Calculated properties

## cyclo[CH(CH2CH3)CH2CH2CH2CH2] adsorbed on Mo(110)
rev-vdW-DF2 results
remark: this method missed its lab check on binding energies
harmonic Gibbs free energy of adsorption at 10 Pa and 200 °C: 0.43 eV
harmonic Gibbs free energy of adsorption at 10 Pa and 300 °C: 0.69 eV
harmonic Gibbs free energy of adsorption at 10 Pa and 400 °C: 0.94 eV

## adsorbed SiH₂I₂ on the Mo–Si-terminated t-MoSi₂(110) surface (t = tetragonal)
optB88-vdW//rev-vdW-DF2 results
remark: the same calculation in rev-vdW-DF2 missed its lab check on binding energies
harmonic Gibbs free energy of adsorption at 10 Pa and 200 °C: -1.42 eV
harmonic Gibbs free energy of adsorption at 10 Pa and 300 °C: -1.16 eV
harmonic Gibbs free energy of adsorption at 10 Pa and 400 °C: -0.90 eV

## cyclo-[CH₂CH₂CH₂CHCH] on Al-terminated Al₃Ta(110)
optB88-vdW//rev-vdW-DF2 results
remark: the same calculation in rev-vdW-DF2 missed its lab check on binding energies
harmonic Gibbs free energy of adsorption at 10 Pa and 200 °C: 0.62 eV
harmonic Gibbs free energy of adsorption at 10 Pa and 300 °C: 0.89 eV
harmonic Gibbs free energy of adsorption at 10 Pa and 400 °C: 1.16 eV

## adsorbed CH₃CH₂CH₃ on Si-terminated NbSi₂(10-12)
rev-vdW-DF2 results
remark: this method missed its lab check on binding energies
harmonic Gibbs free energy of adsorption at 10 Pa and 200 °C: 0.75 eV
harmonic Gibbs free energy of adsorption at 10 Pa and 300 °C: 0.96 eV
harmonic Gibbs free energy of adsorption at 10 Pa and 400 °C: 1.17 eV

## NiCl₂ on the Ni/Si-terminated (111) surface of NiSi
RPBE//rev-vdW-DF2 results
remark: the same calculation in rev-vdW-DF2 missed its lab check on binding energies
harmonic Gibbs free energy of adsorption at 10 Pa and 200 °C: -1.64 eV
harmonic Gibbs free energy of adsorption at 10 Pa and 300 °C: -1.37 eV
harmonic Gibbs free energy of adsorption at 10 Pa and 400 °C: -1.11 eV

## Si(CH₃)₃(N(C(CH₃)(NCH₃))(CH₃))/Ir(111)
rev-vdW-DF2 results
remark: this method missed its lab check on binding energies
harmonic Gibbs free energy of adsorption at 10 Pa and 200 °C: -0.20 eV
harmonic Gibbs free energy of adsorption at 10 Pa and 300 °C: 0.17 eV
harmonic Gibbs free energy of adsorption at 10 Pa and 400 °C: 0.54 eV

## TiBr₄ adsorbate on the silicon-terminated (111) face of TiSi₂ in the C54 structure
rev-vdW-DF2 results
remark: this method missed its lab check on binding energies; some starts fell apart, so it may be short-lived
harmonic Gibbs free energy of adsorption at 10 Pa and 200 °C: 0.32 eV
harmonic Gibbs free energy of adsorption at 10 Pa and 300 °C: 0.58 eV
harmonic Gibbs free energy of adsorption at 10 Pa and 400 °C: 0.84 eV

## 1,3-CHD(ads) on Rh(111), chd: 1,3-cyclohexadiene
RPBE//rev-vdW-DF2 results
remark: the same calculation in rev-vdW-DF2 missed its lab check on binding energies
harmonic Gibbs free energy of adsorption at 10 Pa and 200 °C: 0.66 eV
harmonic Gibbs free energy of adsorption at 10 Pa and 300 °C: 0.94 eV
harmonic Gibbs free energy of adsorption at 10 Pa and 400 °C: 1.23 eV

## adsorbed CH₄ on Si-terminated CoSi₂(111)
rev-vdW-DF2 results
remark: this method missed its lab check on binding energies
harmonic Gibbs free energy of adsorption at 10 Pa and 200 °C: 0.64 eV
harmonic Gibbs free energy of adsorption at 10 Pa and 300 °C: 0.78 eV
harmonic Gibbs free energy of adsorption at 10 Pa and 400 °C: 0.92 eV

## SiHF₃ adsorbate on Ru/Si-terminated RuSi(110) in the CsCl structure
r2SCAN+rVV10//rev-vdW-DF2 results
remark: the same calculation in rev-vdW-DF2 missed its lab check on binding energies; a pose with a barely broken bond is lower; some starts fell apart, so it may be short-lived
harmonic Gibbs free energy of adsorption at 10 Pa and 200 °C: 0.83 eV
harmonic Gibbs free energy of adsorption at 10 Pa and 300 °C: 1.05 eV
harmonic Gibbs free energy of adsorption at 10 Pa and 400 °C: 1.26 eV

## NO* on Ru(0001)
r2SCAN+rVV10//rev-vdW-DF2 results
remark: the same calculation in rev-vdW-DF2 missed its lab check on binding energies
harmonic Gibbs free energy of adsorption at 10 Pa and 200 °C: -1.67 eV
harmonic Gibbs free energy of adsorption at 10 Pa and 300 °C: -1.42 eV
harmonic Gibbs free energy of adsorption at 10 Pa and 400 °C: -1.18 eV

## NiCp2 adsorbed on Si-terminated NiSi2(111)
rev-vdW-DF2 results
remark: this method missed its lab check on binding energies
harmonic Gibbs free energy of adsorption at 10 Pa and 200 °C: 0.24 eV
harmonic Gibbs free energy of adsorption at 10 Pa and 300 °C: 0.54 eV
harmonic Gibbs free energy of adsorption at 10 Pa and 400 °C: 0.84 eV